Sc3Al2BN6 [P3m1, #156] by r²SCAN => computed band gap 3.05 eV
Zr2SnPtS8, freestanding sheet by HSE06 => computed band gap 1.81 eV
Ru3Ir [Pmm2, #25] by PBE => computed band gap 0.00 eV
AuP2SbSe6 [C2, #5] by HSE06@PBE => computed band gap 1.62 eV
BiSbSe3 [R3m, #160], pressure: 8 GPa by LAK => computed band gap 0.00 eV
CoIr2NiAl4 [I4mm, #107] by PBEsol => computed band gap 0.00 eV
ordered InSb0.5P0.5 [P4mm, #99] by LDA => computed band gap 0.00 eV
GeSi7C8 [P3m1] by HSE06@PBE => computed band gap 2.89 eV
orthorhombic KCNS by HSE06@PBE => computed band gap 5.24 eV
CuHg3 [Pm-3m, #221] by PBEsol => computed band gap 0.00 eV
Sr2TiSnO6 [Pmm2, #25], pressure: 5 GPa by HSE06+D3(BJ)-ATM => computed band gap 3.77 eV
high quartz (silica) by HSE06@PBE => computed band gap 7.53 eV [measured: SiO2 (phase not stated): band gap 9.0 eV (300 K)]